First-principles data

monolayer WS2 on Re(10-10) / r2SCAN+rVV10 with HSE06 band edges (remark: this method failed a lab check: a barrier's change between two contacts, against spectra) / n-SBH: 0.730 eV / p-SBH: 1.34 eV
V(110)/Zr-terminated CaZrO$_{3}$(010) interface / r2SCAN+rVV10 / metal–substrate distance: 1.43 Å
tetragonal BaNb$_{4}$O$_{6}$(001)/cubic CaO(100) stack / r2SCAN+rVV10 / shortest distance across the interface: 2.24 Å / interface dipole (ID): 1.18 eV
P63/mmc WB2(0001) on 4H SiC(10-10), fit 3 / r2SCAN+rVV10 (remark: this method failed a lab check: work of separation) / W$_{sep}$: 4.27 J m⁻²
cubic FeS$_{2}$(100)/orthorhombic HfGeTe$_{4}$(010) stack / r2SCAN+rVV10 / W$_{sep}$: 0.433 J m⁻² / shortest distance across the interface: 2.61 Å / interface dipole (ID): 0.446 eV
Hf8Ga4N [P4/mmm], (113) surface / r2SCAN meta-GGA / surface energy σ: 1.76 J m⁻²
CsRbK$_{2}$Ge$_{9}$ (cesium rubidium potassium germanide) [I4mm] / r2SCANh / computed minimum direct band gap: 1.97 eV / calculated density: 3.69 g cm⁻³ / ΔE vs. competing phases: 43 meV per atom
bct In(101)/tetragonal Sr$_{3}$Ti$_{2}$O$_{7}$(001) stack / r2SCAN+rVV10 / shortest distance across the interface: 2.34 Å / interface dipole (ID): 2.32 eV